Simulation summary

1. Y_Ti substitutional defect in amorphous TiSi, averaged over sites: r2SCAN (remark: not checked against measurements; a learned potential made the glass; some hops end in hardly any well; sites were chosen for an easy hop of the host's atom) barrier to hop into a neighbouring Ti vacancy 0.78 eV, activation energy of the vacancy hop relative to Ti's own (barrier difference less binding) -0.83 eV
2. Be on Ti's site in amorphous Ti47N33O20, mean over sites: RPBE on r2SCAN geometries (remark: not checked against measurements; a learned potential made the glass; only 2 sites gave a value; sites were chosen for an easy hop of the host's atom) barrier to hop into a neighbouring Ti vacancy 0.58 eV